Simulation summary

r²SCAN+rVV10 predicts that a Ge atom (bonded to 4 F, and to Cu of the surface) of intact adsorbed GeF4 on bare Cu(111) surface (coverage 1.14 × 10¹⁴ cm⁻²) (remark: at best metastable, as a reacted form is lower) has a shortest bond length Ge-F of 1.71 Å, a longest bond length Ge-F of 1.97 Å, a bond length Ge-Cu (to the surface) of 2.31 Å and a height above the adsorbate-free surface's top heavy atom of 2.1 Å.

PBEsol ΔSCF on r²SCAN+rVV10 geometries gives a C atom (bonded to H, 2 C and Co; one of 5 alike) of intact adsorbed CoCp2 on bare Ir(111) surface (coverage 0.98 × 10¹⁴ cm⁻²) (remark: its lab check passed, but had no case like this; partly dissociated, with a bond stretched by over 18%) a core-level C 1s binding energy (from the Fermi level, calibrated to one measured line) of 284.14 eV.

PBEsol on HSE06 geometries predicts that interstitial H (charge -1; 2.0 Å into the GaN from the interface at the N face (000-1) of GaN; nearest its centre are H at 0.0 Å, Ga at 1.7 Å and Ga at 1.8 Å) in a stack of SiO2 on the polar faces of GaN (remark: atoms' shifts narrowly missed their lab check; one small model of the interface) has an initial-state N 1s binding-energy shift caused by the defect (mean over 2 atoms 2.4 Å from the defect's centre, the 2nd highest in value of 3 sorts there) of -0.81 eV, an initial-state N 1s binding-energy shift caused by the defect (one atom 2.4 Å from the defect's centre, the highest in value of 3 sorts there) of -0.50 eV, an initial-state Ga 2p binding-energy shift caused by the defect (one atom 2.6 Å from the defect's centre) of -0.42 eV, an initial-state Ga 2p binding-energy shift caused by the defect (one atom 2.7 Å from the defect's centre) of -0.41 eV, an initial-state Ga 2p binding-energy shift caused by the defect (one atom 2.8 Å from the defect's centre) of -0.39 eV and an initial-state Si 2p binding-energy shift caused by the defect (one atom 3.6 Å from the defect's centre) of -0.59 eV.

rev-vdW-DF2 predicts that an adlayer of acac on Ru/Si-terminated CsCl-type RuSi(110) (1.7 nm² cell, acac: acetylacetonate) (remark: not checked against measurements; the surface itself rearranges; a forced packing, past saturation) has a mean formation energy per adsorbate (4.7 per nm², against CH4(g), H2O(g) and H2(g)) of 5.56 eV.

DFT-r2SCAN predicts that a Zn atom (neighbours O at 1.94, 1.97, 1.97 and 2.15 Å; nearest metal Ga at 2.73 Å; 2.83 Å from the defect) at an O vacancy (charge +1; the missing O was bonded to 1 In, 1 Ga and 2 Zn; nearest metals Zn at 1.8 Å, Zn at 1.9 Å, Ga at 2.3 Å, In at 2.5 Å and Zn at 2.8 Å) in amorphous In-Ga-Zn oxide (In:Ga:Zn = 1:3:6) (remark: a learned potential made the glass; this form is never the stable one in HSE06) has a net s spin on the atom (in its PAW sphere) of -0.001 electrons, a net p spin on the atom (in its PAW sphere) of 0.001 electrons and a net d spin on the atom (in its PAW sphere) of 0.007 electrons.

r²SCAN with HSE06 band edges gives the Sb(Te) defect in paratellurite (tellurium dioxide) (under the most favourable growth conditions for the dopant, Δμ_Sb = -1.32 eV and Δμ_Te = 0 eV relative to the elemental phases) (remark: not checked against measurements) a formation energy with Fermi level at valence band top (charge +1) of 0.25 eV, a formation energy with Fermi level at valence band top (charge -1) of 2.70 eV and a formation energy with Fermi level in mid gap of 0.62 eV.

r²SCAN+rVV10//rev-vdW-DF2 gives gaseous ZnC9H21NO in the saturated vapor over solid Zn2(C7H16NO)2(Et)2 (C7H16NO has SMILES CN(C)CCC(C)(C)[O-]) (molecular crystal, space group P21/c, 2 formula units per primitive cell) (remark: the same calculation in rev-vdW-DF2 missed its lab check on differences between like compounds; melting and decomposition are ignored) a mole fraction (at the temperature where the vapor pressure is 1 Torr) of 4.4e-05.

DFT-PBEsol gives tetragonal Ga2LaPd2 (P4/nmm) (at the r2SCAN equilibrium geometry) (remark: a lower, magnetic state may exist) a ballistic conductance per area (across the (001) plane) of 0.298 ×10¹⁵ S/m², a ballistic conductance per area (across the (100) plane) of 0.696 ×10¹⁵ S/m², a ballistic conductance per area (across the (110) plane) of 0.667 ×10¹⁵ S/m², a ballistic conductance per area (across the (101) plane) of 0.656 ×10¹⁵ S/m² and a ballistic conductance per area (across the (111) plane) of 0.645 ×10¹⁵ S/m².

PBEsol ΔSCF on HSE06 geometries predicts that a C atom (bonded to 4 Si at 1.89 to 1.94 Å; 1.9 Å from the defect's centre; 1.3 Å into the 4H-SiC from the interface at the Si face (0001) of 4H-SiC) at a Si dangling bond (backed by three C) (charge 0; spin moment 1 μB; 0.8 Å into the 4H-SiC from the interface at the Si face (0001) of 4H-SiC) in a stack of model 2 of the polar SiO2/4H-SiC interfaces (remark: atoms' shifts narrowly missed their lab check; one small model of the interface) has an initial-state part of the C 1s shift (relative to the same atom without the defect) of 0.16 eV and a final-state (screening) part of the C 1s shift (relative to the same atom without the defect) of -0.09 eV.

DD-PBE0 gives vacant O site in amorphous In–Ga–Zn oxide (In:Ga:Zn = 1:1:4) (156-atom model no. 5) (remark: a learned potential made the glass; not checked against measurements; corrected for the glass's own relaxation) a transition level below conduction band (+2/0, between each charge's most stable site) of 0.26 eV.

rev-vdW-DF2 gives the reaction SiI3OH* → SiI2OH* + I* on Si-terminated Mo3Si(110) (remark: not checked against measurements) a reaction energy (each species adsorbed separately) of -0.52 eV.

r²SCAN+rVV10 gives a surface Ru atom (bonded to 6 Al and 4 Ru, and to Cl and W of the adsorbate; 0.2 Å above the adsorbate-free surface's top heavy atom; one of 2 alike) beside intact adsorbed WOCl4 on clean RuAl(110) surface (coverage 1.00 × 10¹⁴ cm⁻²) (remark: at best metastable, as a reacted form is lower) a shortest bond length Ru-Al of 2.54 Å, a longest bond length Ru-Al of 2.71 Å, a shortest bond length Ru-Ru of 2.92 Å, a longest bond length Ru-Ru of 3.13 Å, a bond length Ru-Cl (to the adsorbate) of 2.41 Å and a bond length Ru-W (to the adsorbate) of 2.91 Å.